Simulation summary

Zn2YGe2 in Cmcm | r2SCAN | mean net atomic charge of Y from Bader analysis 1.62 e | mean net atomic charge of Zn from Bader analysis 0.00 e | mean net atomic charge of Ge from Bader analysis -0.81 e
Ag4HgGe2S7 in Cc | r2SCAN | mean net atomic charge of Ag from Bader analysis 0.45 e | mean net atomic charge of Hg from Bader analysis 0.61 e | mean net atomic charge of Ge from Bader analysis 1.41 e | mean net atomic charge of S from Bader analysis -0.75 e